Calculated properties

With GGA-PBEsol, we obtain for Ru substituting for Cu in Cu2HgSiS4 (Pmn21) (1 in 8) a net spin magnetisation per cell of 2.995 Bohr magnetons and a maximum site-projected spin moment of 1.515 Bohr magnetons.

Calculations on a hafnium substitutional on vanadium (Hf_V) in MoV (Pm-3m) (1 in 16) with TM yield a D(E) averaged from about 0.4 eV below to about 0.4 eV above E_F of 0.911 states/eV per atom.

With r²SCAN, we obtain for Mo7Nb2W5 (Pm) a mean nearest-neighbour (NN) distance of molybdenum for a coordination number of 8 of 2.750 Å and a mean nearest-neighbour (NN) distance of tungsten for a coordination number of 8 of 2.753 Å.

With r²SCAN, we obtain for a neutral vacancy on the zinc sublattice (V_Zn) in HfTiZn2 (Fm-3m) (32-atom cell) a mean outward relaxation of the nearest neighbours around the defect of -0.105 Å and a maximum host-atom displacement Δr_max of 0.195 Å.

With PET-OMAD-S (machine-learned potential), we obtain for Cs2Y2S3Te (P3m1) (remark: without LO-TO splitting) a top zone-centre optical mode of 279 1/cm.

Calculations on GaMgNO (Pca21) with GGA-PBEsol yield an atomic volume of 11.8 A^3/atom.

With r²SCAN, we obtain for As3MgSbSr4Zn (Cm) an electron effective mass of 0.16 m0.

Calculations on the neutral bismuth self-interstitial (Bi_i) in BiCoCuSn (P3m1) (36-atom cell) with HSE yield a D(E) averaged from about 0.4 eV below to about 0.4 eV above E_F of 0.377 states/eV per atom.

Calculations on Ba2Zn (I4/mmm) with HSE (remark: doubtful: it includes the strain energy of another functional's geometry) yield a formation energy of -0.13 eV/atom.

With HSE12s, we obtain for Cu4Ni (I4/m) an atomic volume of 11.7 A^3/atom.

With r²SCAN, we obtain for Al2GeTe (I-42d) (remark: doubtful) an electron effective mass of 0.33 m0.

Calculations on a neutral vanadium-on-antimony antisite in O4SbV (I41md) (24-atom cell) with PBE0 (remark: doubtful: the run may have ended in a false, metastable or unconverged electronic or spin state) yield a computed energy separation between the highest filled and lowest empty states of 0.000 eV.

With WC, we obtain for C substituting for Al (4-fold site) in Ca2Al2O5 (Ima2) (1 in 8) a net spin magnetisation per cell of 1 Bohr magnetons and a maximum site-projected spin moment of 0.193 Bohr magnetons.

Calculations on Au3PdY2Zn10 (Cm) with PET-MAD-S 1.6 (machine-learned potential) yield a maximum zone-centre vibrational frequency of the computational cell of 211.5 1/cm and an alloy formation enthalpy from the Immm parent compounds YAu2Zn5 and YPd2Zn5 of 1.908 meV per atom.

With PET-OMat-S (machine-learned potential), we obtain for AsPZr3 (Cmcm) a bulk elastic modulus of 120 GPa.

Calculations on a (101) thin film of AgMgSc4 (about 13 Å thick, with Y for the outermost Sc) with r²SCAN yield a work function of 3.00 eV.